DFT results

Cu2GeS3 [Cmc21] | r2SCAN | square root of the a-axis mean-square displacement of Cu at 298 K: 0.119 angstrom | root-mean-square displacement of copper atoms along b at 298 K: 0.119 angstrom | u$_{rms}$ of Cu along c at 298 K: 0.115 angstrom | square root of the a-axis mean-square displacement of Ge at 298 K: 0.085 angstrom | root-mean-square displacement of germanium atoms along b at 298 K: 0.086 angstrom | u$_{rms}$ of Ge along c at 298 K: 0.085 angstrom